DFT results

MoMnFe2 (F-43m) / DFT-r2SCAN / 400–700 nm absorption cross section per volume of a sphere in water in the small-particle limit: 8.8 μm²/μm³ / 700–1350 nm absorption cross section per volume of a sphere in water in the small-particle limit: 3.5 μm²/μm³